First-principles data

Formula, System, Method, Remark, "Activation energy for long-range migration out of the deepest trap site, charge +2 [eV]"
an O vacancy in amorphous In-Ga-Zn oxide (In:Ga:Zn = 4:1:1), 174-atom sample no. 5, HSE06 (relaxed in HSE06), a learned potential made the glass; not checked against measurements; a lower path may be missing, 1.46